Simulation summary

Calculations on As2B4PSb (Pmm2) (+1% biaxial strain in the (100) plane) with r2SCAN meta-GGA yield a lowest optical phonon at the zone centre (negative if imaginary) of 125.1 cm⁻¹, a mean lattice thermal conductivity at 300 K of 195.0 W/(m K) and a mean lattice thermal conductivity at 300 K with a single isotope of each element of 230.3 W/(m K).